Computed values

compound  space group  case  functional  remark  result
Ru(cyclo[CCHCHCHCH])Cp adsorbed on Al-terminated RuAl(100)  -  -  RPBE//rev-vdW-DF2  the same calculation in rev-vdW-DF2 missed its lab check  formation energy (against Ru(s), CH4(g) and H2(g)) 12.50 eV
gas-phase protolysis Pt(CH3)2(cod) + CH3OH → Pt(CH3O)(CH3)(cod) + CH4  -  cod: 1,5-cyclooctadiene  PBE0-D3(BJ)//ωB97X-D3(BJ)  the same calculation in ωB97M-V missed its lab check on transition metals' reaction enthalpies  reaction enthalpy at 298 K -26.9 kJ/mol
freestanding anatase (I41/amd) TiO₂ (100) slab with 8 cation layers  -  2 by 1 cell, each surface having taken up 10 H₂O for every 72 Å²  one-shot HSE06 on r²SCAN+rVV10 orbitals and geometries  the same calculation in r2SCAN+rVV10 missed its lab check  surface energy (mean of both faces, relative to the crystal and free H2O at 0 K) -0.7 J/m²; energy change from the bare film (per H2O taken up, negative if favorable) -0.634 eV
diamond cubic Si  -  indium–oxygen complex (In_Si–Oᵢ), charge 0, Cs symmetry, atom: the defect's O, with 2 Si as neighbours  r2SCAN  -  single-atom (Einstein) wavenumber (stiffest axis, with all other atoms held) 959 cm-1; single-atom (Einstein) wavenumber (middle axis, with all other atoms held) 230 cm-1; single-atom (Einstein) wavenumber (softest axis, with all other atoms held) 151 cm-1
TiAlN₂  I4₁/amd, no. 141  vacancy-assisted cobalt migration, ordered alloy, substitutional on the N site, paired with a N vacancy  r2SCAN  -  Bader charge of Co (at the transition state) -1.56 e; magnetic moment of Co (at the transition state) 0.0 μB; relaxation volume (at the transition state) 15.0 Å³; shortest Co-N distance (at the transition state) 1.82 Å; shortest Co-Ti distance (at the transition state) 2.11 Å; shortest Co-Al distance (at the transition state) 2.22 Å
gaseous GeCl3(OPh)⁻  -  doublet, anion of: trichloro(phenoxy)germane  ωB97X-D3(BJ)  -  shortest Ge-Cl distance (center to ligand) 2.233 Å; longest Ge-Cl distance (center to ligand) 2.348 Å; Ge-O distance 1.820 Å; smallest Cl-Ge-Cl angle 101 degrees; largest Cl-Ge-Cl angle 152 degrees; smallest Cl-Ge-O angle 93 degrees
gas-phase dissociation SiHMe2Cl⁺ → SiHMeCl + CH3⁺  -  -  ωB97M-V//ωB97X-D3(BJ)  not checked against measurements  dissociation energy at 0 K 3.65 eV
gas-phase reaction Y(OtBu)3 → Y(OH)(OtBu)2 + Me2C=CH2  -  -  transition-state theory on PBE0-D3(BJ)  not checked against measurements  log10 of the high-pressure rate constant in s⁻¹ (200 °C) -16.8; log10 of the high-pressure rate constant in s⁻¹ (300 °C) -11.5; log10 of the high-pressure rate constant in s⁻¹ (400 °C) -7.9
trivalent Si center back-bonded to two N atoms and one O atom near the Si(001)/Si₄O₅N₂ interface  -  1.9 Å into the amorphous Si4O5N2 from interface 1, total charge 0, reaction: Si-H + HF → Si-F + H2  r²SCAN+rVV10  one path at one site in one model; not checked against measurements  energy of the initial state relative to the neutral passivated site alone and HF in the gas -0.50 eV; energy of the transition state relative to the neutral passivated site alone and HF in the gas 1.11 eV; energy of the final state relative to the neutral passivated site alone and HF in the gas -1.56 eV; reaction energy from separated reactants to separated products -1.44 eV
bare amorphous InGaZnO4  -  surface Ga atom (bonded to 4 O, and to F of the adsorbate; 1.7 Å below the adsorbate-free surface's top heavy atom) beside intact adsorbed XeF2, coverage 0.86 per nm²  PBEsol ΔSCF on r²SCAN+rVV10 geometries  its lab check passed, but had no case like this; one small patch, and a learned potential made the glass; its calibration, in a metal, may not carry over; at best metastable, as a reacted form is lower  core-level Ga 2p3/2 binding energy (from the vacuum level of the adsorbate-free surface, calibrated to one measured line) 1122.75 eV
NH₂/NH-terminated amorphous Si₃N₄ (4.3 NH₂/nm², 4.3 NH/nm²)  -  reaction [C2H4S2]H* + MoCl5 → [C2H4S2]MoCl4* + HCl at a full inhibitor layer of 1,2-ethanedithiol (bound by ethanedithiol + NH2* → C2H5S2* + NH3; 3.4 per nm²), slab cell with a surface area of 1.16 nm²  HSE06-D3(BJ)//r²SCAN+rVV10  not checked against measurements; its edge-sharing tetrahedra may be unusually reactive; one patch of a glass that a learned potential made; the reference layer relaxed to a lower form; the slab has a lower form  transition-state energy (relative to the separated reactants) -0.40 eV; activation barrier (from the adsorbed state) 0.80 eV; reaction energy (from the separated reactants to the adsorbed products) -1.14 eV; reaction energy (from the separated reactants to the separated products) -0.71 eV
elementary step CH₃N(CH₂)CH₃* → CH₃N(CH₂)CH₂* + H* at the Al/Rh-terminated (110) surface of RhAl  -  -  harmonic transition-state theory on optB88-vdW//rev-vdW-DF2  the same calculation in rev-vdW-DF2 missed its lab check on barriers  log10 of the forward rate constant in s⁻¹ (200 °C) 4.8; log10 of the forward rate constant in s⁻¹ (300 °C) 6.2; log10 of the forward rate constant in s⁻¹ (400 °C) 7.1; log10 of the backward rate constant in s⁻¹ (300 °C, per site at unit coverages) 5.9
ordinary Si–O bond in the vicinity of the interface of amorphous HfO₂ on amorphous SiO₂  -  1.3 Å into the amorphous SiO2 from interface 1, total charge 0, reaction: Si-O + H2O → Si-OH + H-O  r2SCAN  one path at one site in one model; not checked against measurements  forward barrier 3.55 eV; reverse barrier 0.98 eV; reaction energy (final less initial state) 2.57 eV
bare (111) face of Pt  -  one impact of a neutral 6.8 eV Xe atom, 30° off normal, 0 K slab, initial line of flight 0.92 and 1.86 Å from two Pt atoms of the top layer, depth z positive into the slab from the outermost host atom  r²SCAN molecular dynamics  one trajectory, not a mean  kinetic energy of the projectile (at 119.8 fs) 1.33 eV; kinetic energy of the projectile (at 161.8 fs) 2.17 eV; kinetic energy of the projectile (at 197.8 fs) 2.55 eV; kinetic energy of the projectile (at 233.8 fs) 2.60 eV; kinetic energy of the projectile (at 269.8 fs) 2.55 eV; kinetic energy of the projectile (at 305.8 fs) 2.50 eV
the reaction MoH(EtCp)* → MoH* + (EtCp)* on Mo(110)  -  -  optB88-vdW//rev-vdW-DF2  the same calculation in rev-vdW-DF2 missed its lab check; the saddle has no imaginary mode on a rigid slab  activation barrier from the adsorbed reactant 0.42 eV
the gas-phase dissociation SnH2(NH2)2 → SnH2(NH2) + NH2  -  -  B2GP-PLYP-D3(BJ)//ωB97X-D3(BJ)  not checked against measurements  bond dissociation energy at 0 K 3.11 eV
the aqueous cleavage of the Al-O bond of Al(OH)2(H2O)-OSi(OH)3 (a cluster model of a silicate of Al) by F⁻  -  3 further explicit waters, etchant at 1 mol/L, a path on which the metal first binds the new group  ωB97M-V/C-PCM//B3LYP-D4  this method missed its lab check; includes the metal's uptake of water; the metal may hold too few waters; forms with a further bridge, which can be much lower, were left out  Gibbs energy of the reactant complex relative to the separated reactants (25 °C) -25.7 kJ/mol; Gibbs energy of the first transition state relative to the separated reactants (Al-F forms, 25 °C) 8.7 kJ/mol; Gibbs energy of the first intermediate relative to the separated reactants (with the bond whole and a new group other than water on the metal, 25 °C) -72.3 kJ/mol; Gibbs energy of the second transition state relative to the separated reactants (2 H transfers, 25 °C) -4.7 kJ/mol; Gibbs energy of the second intermediate relative to the separated reactants (with the bond whole and a new group other than water on the metal, 25 °C) -29.5 kJ/mol; Gibbs energy of the product complex relative to the separated reactants (25 °C) -49.1 kJ/mol
neutral Si–N hydrolysis of Si(NH₂)₂F-N(SiH₃)₂ (Si3N4 cluster model) in water  -  associative route in pure H₂O, 3 explicit waters in addition to the reactants  ωB97M-V/C-PCM//B3LYP-D4  this method missed its lab check  Gibbs energy of the fourth transition state relative to the separated reactants (Si-O forms and H transfer, 25 °C) 42.7 kJ/mol; Gibbs energy of the fourth intermediate relative to the separated reactants (adduct, 25 °C) -38.2 kJ/mol; Gibbs energy of the fifth intermediate relative to the separated reactants (adduct, 25 °C) 31.8 kJ/mol; Gibbs energy of the sixth transition state relative to the separated reactants (H transfer, 25 °C) 35.1 kJ/mol; Gibbs energy of the sixth intermediate relative to the separated reactants (adduct, 25 °C) 26.8 kJ/mol; Gibbs energy of the product complex relative to the separated reactants (25 °C) -38.2 kJ/mol
NH₂/OH/NH-terminated amorphous Si₂N₂O (1.7, 3.4 and 3.4 groups/nm², respectively)  -  reaction Hf(NMe2)4 → HfC8H24N4(H)* (in which the surface's O-H bond parts, with what it took from the surface in brackets; Hf(NMe2)4 = tetrakis(dimethylamido)hafnium), slab cell with a surface area of 1.18 nm²  optB88-vdW//r²SCAN+rVV10  not checked against measurements; its edge-sharing tetrahedra may be unusually reactive; one patch of a glass that a learned potential made; the slab has a lower form  reaction energy (from the separated reactants to the adsorbed products) -1.68 eV
Ni(CO)₄_ad on the mixed Ni–Si termination of NiSi(111) already covered by Si adatoms at an areal density of 5.2 nm⁻²  -  lateral cell area: 1.16 nm²  rev-vdW-DF2  this method missed its lab check on clean surfaces; the surface itself rearranges; an adsorbed state may be short-lived  adsorption energy (negative if bound) -0.48 eV; change in adsorption energy from the clean surface (positive if weaker) 0.67 eV
amorphous In-Ga-Zn-O (In:Ga:Zn = 3:1:1)  -  O atom (neighbours In at 2.11 Å (which has 5 O), In at 2.14 Å (6 O), In at 2.18 Å (6 O), In at 2.31 Å (4 O); 2.59 Å from the defect) at an O vacancy (charge 0; the missing O was bonded to 4 In; nearest metals In at 1.9 Å, In at 2.0 Å, In at 2.6 Å, In at 2.6 Å and In at 3.6 Å), convolved with a 1 eV broadening function, energies calibrated on the observed peak of ZnO  r²SCAN with a full core hole  not checked against measurements; a learned potential made the glass  peak cross-section of the O K-edge absorption (1st of 4 peaks) 1.06 Mb; peak cross-section of the O K-edge absorption (2nd of 4 peaks) 0.66 Mb; peak cross-section of the O K-edge absorption (3rd of 4 peaks) 0.73 Mb; peak cross-section of the O K-edge absorption (4th of 4 peaks) 0.39 Mb
Pca2₁ HfO₂ with 12.5% Sc on cation sites, compensated by vacancies on 3.12% of O sites  -  no applied stress, one quasirandom Hf₂₈Sc₄O₆₂ supercell, single-domain homogeneous reversal by way of the T phase (P4_2/nmc)  r²SCAN+rVV10  not checked against measurements  switching barrier 58.2 meV per formula unit; energy of the reversed state relative to the start, with the dopants left in place 23.6 meV per formula unit; spontaneous polarization (half the charge switched along c) 43.2 μC/cm²
amorphous organosilicate dielectric (SiCOH) averaging 0.33 methyl groups per silicon atom (simulated as Si₃₀C₁₀O₅₅H₃₀)  -  one H2 molecule, single-cell bottleneck, ring: 13 Si + 13 O, centre to nearest atom of unperturbed glass: 1.55 Å, shortest contact: H–H 2.10 Å  rev-vdW-DF2 on r²SCAN+rVV10 geometries  not checked against measurements; the glass is a bond-switching model  barrier to permeation (highest point of the easiest path through the glass, relative to the free gas) 0.26 eV; barrier to diffusion (highest point of the easiest path through the glass, relative to the lowest site) 0.38 eV
an isolated pair of neutral Cl and Bi atoms  -  lowest electronic state found, classical scattering by the repulsive part of the potential, by centre-of-mass energy  scalar-relativistic CCSD(T)  not checked against measurements  momentum-transfer cross section (at 100 eV) 4.85 Å²; momentum-transfer cross section (at 300 eV) 2.93 Å²; momentum-transfer cross section (at 1000 eV) 1.55 Å²; momentum-transfer cross section (at 3000 eV) 0.788 Å²
amorphous In-Ga-Zn-O (In:Ga:Zn = 4:2:3)  -  In atom (neighbours O at 2.05, 2.11, 2.11, 2.19 and 2.55 Å; nearest metal Zn at 3.05 Å; 4.22 Å from the defect) at an O vacancy (charge +1; the missing O was bonded to 1 In, 1 Ga and 1 Zn; nearest metals Ga at 1.7 Å, Zn at 1.9 Å, In at 2.1 Å, In at 3.2 Å and Ga at 3.3 Å)  HSE06 on r²SCAN geometries  not checked against measurements; a learned potential made the glass; this method's Ga and In couplings were 30 to 70% too small in two measured radicals; the isotropic part lacks core polarization; this form is never the stable one in HSE06  isotropic ¹¹⁵In hyperfine coupling 43.7 MHz; principal ¹¹⁵In hyperfine value (smallest in size) 42.2 MHz; principal ¹¹⁵In hyperfine value (middle in size) 42.7 MHz; principal ¹¹⁵In hyperfine value (largest in size) 46.2 MHz
single interstitial K atom in a-Al₂O₃  -  +1 charge state, average over supercells  r2SCAN  a learned potential made the glass  Bader charge of K (at the transition state of migration) 0.78 e; net spin moment (at the transition state of migration) 0 μB; distance from K to its nearest atom (at the transition state of migration) 2.30 Å; strain energy of the glass (at the transition state of migration) 3.52 eV
polar orthorhombic (Pca21) ZrO2 with Zn on 3.12% of the cation sites and compensating vacancies on 1.56% of the O sites  -  (111) film at 0% biaxial strain, one quasi-random Zr31ZnO63 cell  HSE06 on r²SCAN+rVV10 geometries  not checked against measurements  calculated band gap (counting any defect levels) 5.0 eV
monoclinic Ga₂O₃  -  gallium-site zinc, charge 0, spin 1/2, on the Ga site with 4 O at a mean 1.84 Å, about Cs symmetry, nucleus: Ga with 6 O at 1.88 to 2.10 Å, 4.35 Å from the atom with the most spin, mean of 2 alike  r²SCAN on HSE06 geometries  the sign means little, as η is near 1  quadrupole coupling eQVzz/h of ⁶⁹Ga 15.6 MHz
amorphous In-Ga-Zn-O (In:Ga:Zn = 1:1:2)  -  O atom (bonded to 1 In and 3 Zn at 1.91 to 2.26 Å), defect-free, melt-quenched sample 5  r2SCAN  such values missed their lab check; a learned potential made the glass  quadrupole coupling C_Q of ¹⁷O 2.39 MHz; field-gradient asymmetry η 0.34
reaction Co(tmeda)Cl* + Al(CH3)3Cl* → Co(tmeda)(CH3)Cl* + Al(CH3)2Cl* on Al/Co-terminated CoAl(110)  -  tmeda: tetramethylethylenediamine  optB88-vdW//rev-vdW-DF2  this method puts whole depositions too far uphill  reaction energy (each species adsorbed separately) -0.06 eV
the aqueous cleavage of the Sn-O bond of Sn(CH3)(OH)2-OSn(OH)2CH3 (a cluster model of a tin-oxo resist) by H2SO4  -  3 further explicit waters, etchant at 1 mol/L, its parts already together, a path on which the metal first binds the new group  ωB97M-V/SMD//B3LYP-D4  this method missed its lab check; the metal has fewer neighbors than in many solids, so may react far more easily than its film; the metal may hold too few waters; ωB97M-V's barriers on metals are below measured ones; forms with a further bridge, which can be much lower, were left out  Gibbs energy barrier at 25 °C (largest rise from the reactants or any minimum reached first) 30.7 kJ/mol; log10 of the Eyring rate per bond in s⁻¹ (25 °C, 1 mol/L of preassociated etchant) 7.4
elementary step C₂H₄* → CH₂CH* + H* on NiAl(110) (Al/Ni termination, Al(CH₃) precoverage 6.4 nm⁻²)  -  lateral cell area: 0.94 nm²  r²SCAN+rVV10//rev-vdW-DF2  not checked against measurements; the layer rearranges into a higher form than its reference, and a lower one may exist  reaction energy (each species adsorbed separately) 0.47 eV